{"compound": "rhombohedral BaBiO3", "space_group": "R-3", "system": "(11-20) surface, 9.3 Å film", "method": "DFT-PBEsol", "calculated band gap [eV]": 0.50}